formula; space group; system; method; remark; result
V2O5; Cc; interstitial V; r2SCAN with HSE06 band edges; -; "unpaired electron number in the q = +5 state 0.00; unpaired electron number in the q = +4 state 1; unpaired electron number in the q = +3 state 2"
LiTaO3; Pnma; tantalum vacancy (VTa); r2SCAN with HSE06 band edges; -; "unpaired electron number in the q = +2 state 1; unpaired electron number in the q = +1 state 0.00; unpaired electron number in the q = 0 state 1; unpaired electron number in the q = -1 state 0.00; unpaired electron number in the q = -5 state 0.00"
SrMgF4; Cmc21; fluorine interstitial (F_{i}); r2SCAN with HSE06 band edges; -; "unpaired electron number in the q = +1 state 0.00; unpaired electron number in the q = 0 state 1; unpaired electron number in the q = -1 state 0.00"
Cu6NbVTe8; P-42m; substitutional magnesium impurity at the copper site (Mg_{Cu}), Wyckoff position 2f (0.5, 0, 0.5); r2SCAN+rVV10 with HSE06 band edges; -; "unpaired electron number in the q = +1 state 0.00; unpaired electron number in the q = 0 state 1; unpaired electron number in the q = -1 state 2"
cubic ZnTe; -; substitutional nickel impurity at the zinc site (NiZn); r2SCAN+rVV10 with HSE06 band edges; -; "unpaired electron number in the q = 0 state 2; unpaired electron number in the q = -1 state 1; unpaired electron number in the q = -2 state 0.00"
CsSb(PO4)2; P-3; substitutional nitrogen impurity at the oxygen site (NO), at (x, y, z) = (0.06, 0.35, 0.37), Wyckoff 6g; r2SCAN with HSE06 band edges; -; "unpaired electron number in the q = +1 state 0.00; unpaired electron number in the q = 0 state 1; unpaired electron number in the q = -1 state 0.00"
Ag2BeSiS4; I-4; substitutional phosphorus impurity at the silicon site (PSi); r2SCAN with HSE06 band edges; further charges may be stable; "unpaired electron number in the q = +1 state 0.00; unpaired electron number in the q = -1 state 0.00; unpaired electron number in the q = -2 state 1; unpaired electron number in the q = -3 state 0.00"
beta-Mg2P2O7; C2/m; lithium in an interstitial position (Li_{i}); r2SCAN with HSE06 band edges; further charges may be stable; "unpaired electron number in the q = +1 state 0.00; unpaired electron number in the q = 0 state 1"
Sr2MgWO6; I4/m; F on O's site, site 8h at 0.22 0.29 0; r2SCAN with HSE06 band edges; further charges may be stable; "unpaired electron number in the q = +1 state 0.00; unpaired electron number in the q = 0 state 1"
Sr2B5O9(OH)·H2O; P1; Li on Sr's site, site 1a at 0.0 0.81 0.48; r2SCAN with HSE06 band edges; further charges may be stable; "unpaired electron number in the q = 0 state 1; unpaired electron number in the q = -1 state 0.00"
defect chalcopyrite ZnGa2Se4; I-4; substitutional magnesium impurity at the gallium site (MgGa), on the 2c site with fractional coordinates (0, 0.5, 0.25); r2SCAN with HSE06 band edges; further charges may be stable; "unpaired electron number in the q = 0 state 1; unpaired electron number in the q = -1 state 0.00"
BaB2Se4; Cccm; boron-on-selenium antisite defect (BSe), 8l Wyckoff site, x = 0.25, y = 0.89, z = 0; r2SCAN+rVV10 with HSE06 band edges; further charges may be stable; "unpaired electron number in the q = +1 state 0.00; unpaired electron number in the q = 0 state 1; unpaired electron number in the q = -3 state 0.00"
NiAs-type MgTe; P63/mmc; substitutional copper impurity at the magnesium site (CuMg); r2SCAN+rVV10 with HSE06 band edges; further charges may be stable; "unpaired electron number in the q = 0 state 1; unpaired electron number in the q = -1 state 0.00"
Ca2Mg(PO4)2·2H2O; P-1; La on Ca's site; r2SCAN with HSE06 band edges; further charges may be stable; "unpaired electron number in the q = +1 state 0.00; unpaired electron number in the q = 0 state 1"
Mg6TiO8; Fm-3m; interstitial Ti; r2SCAN with HSE06 band edges; -; "unpaired electron number in the q = +4 state 0.00; unpaired electron number in the q = +3 state 1; unpaired electron number in the q = +2 state 2"
Mg3Se2S; Cc; Se vacancy, site 4a at 0.38 0.08 0.13; r2SCAN+rVV10 with HSE06 band edges; -; "unpaired electron number in the q = +2 state 0.00; unpaired electron number in the q = +1 state 1; unpaired electron number in the q = 0 state 0.00; unpaired electron number in the q = -1 state 1"
Mg2Cd2Te3Se; C2; substitutional nitrogen impurity at the selenium site (NSe); r2SCAN+rVV10 with HSE06 band edges; further charges may be stable; "unpaired electron number in the q = 0 state 1; unpaired electron number in the q = -1 state 0.00"
MgZn3Se4; I-42m; interstitial Se; r2SCAN with HSE06 band edges; -; "unpaired electron number in the q = +2 state 0.00; unpaired electron number in the q = +1 state 1; unpaired electron number in the q = 0 state 0.00"
Ruddlesden–Popper Ba3Sn2O7; -; oxygen interstitial (O_{i}); r2SCAN with HSE06 band edges; further charges may be stable; "unpaired electron number in the q = +1 state 1; unpaired electron number in the q = 0 state 0.00; unpaired electron number in the q = -2 state 0.00"
B-type Sc2O3; -; substitutional carbon impurity at the oxygen site (CO), on the 2a site, fractional coordinates 0, 0, 0; r2SCAN with HSE06 band edges; further charges may be stable; unpaired electron number in the q = -2 state 0.00
Al2TeSe2; I41md; interstitial Se; r2SCAN+rVV10 with HSE06 band edges; -; "unpaired electron number in the q = +2 state 0.00; unpaired electron number in the q = +1 state 1; unpaired electron number in the q = 0 state 0.00; unpaired electron number in the q = -1 state 1; unpaired electron number in the q = -2 state 0.00"
CaGeO3; P-1; interstitial O; r2SCAN with HSE06 band edges; -; "unpaired electron number in the q = +1 state 1; unpaired electron number in the q = 0 state 0.00; unpaired electron number in the q = -2 state 0.00"
SiS2-type BeCl2; -; substitutional magnesium impurity at the beryllium site (MgBe); r2SCAN+rVV10 with HSE06 band edges; -; "unpaired electron number in the q = +1 state 1; unpaired electron number in the q = 0 state 0.00; unpaired electron number in the q = -1 state 1"
NaCuTiS3; Pnma; copper-on-titanium antisite defect (CuTi); r2SCAN with HSE06 band edges; -; "unpaired electron number in the q = +1 state 0.00; unpaired electron number in the q = 0 state 1; unpaired electron number in the q = -2 state 1"
Ba2CaPd3O6; Fmmm; barium vacancy (VBa), Wyckoff site 8h, x = 0, y = 0.23, z = 0; r2SCAN with HSE06 band edges; further charges may be stable; "unpaired electron number in the q = -1 state 1; unpaired electron number in the q = -2 state 0.00"
In7GaO12; C2/c; In vacancy, site 4a at 0 0 0; r2SCAN with HSE06 band edges; -; "unpaired electron number in the q = -2 state 1; unpaired electron number in the q = -3 state 0.00"
defect chalcopyrite HgAl2Se4; -; selenium-on-aluminum antisite defect (SeAl), 2b site (0, 0, 0.5); r2SCAN with HSE06 band edges; further charges may be stable; "unpaired electron number in the q = +1 state 0.00; unpaired electron number in the q = 0 state 1; unpaired electron number in the q = -1 state 0.00"
cubic ZnIn2S4; -; indium interstitial (In_{i}); r2SCAN with HSE06 band edges; further charges may be stable; "unpaired electron number in the q = +3 state 0.00; unpaired electron number in the q = +2 state 1; unpaired electron number in the q = +1 state 0.00; unpaired electron number in the q = -1 state 0.00"
Ga2Se5; C2/m; selenium vacancy (VSe), Wyckoff 4i, at 0.41 0 0.12 in direct coordinates; r2SCAN+rVV10 with HSE06 band edges; By its imaginary polar vibration the perfect crystal would distort at 0 K, and these numbers are for the undistorted form; "unpaired electron number in the q = +1 state 1; unpaired electron number in the q = 0 state 0.00; unpaired electron number in the q = -1 state 1; unpaired electron number in the q = -2 state 0.00"
Rh2O3(II)-type In2O3; -; indium vacancy (VIn); r2SCAN with HSE06 band edges; further charges may be stable; "unpaired electron number in the q = +3 state 0.00; unpaired electron number in the q = +2 state 1; unpaired electron number in the q = +1 state 0.00; unpaired electron number in the q = -1 state 0.00; unpaired electron number in the q = -3 state 0.00"
wurtzite-stannite Cu2ZnSnS4; -; substitutional iron impurity at the tin site (FeSn); r2SCAN with HSE06 band edges; -; "unpaired electron number in the q = 0 state 4; unpaired electron number in the q = -1 state 5"
CaFe2O4-type SrSc2O4; -; substitutional lithium impurity at the strontium site (LiSr); r2SCAN with HSE06 band edges; -; "unpaired electron number in the q = +1 state 0.00; unpaired electron number in the q = 0 state 1; unpaired electron number in the q = -1 state 0.00"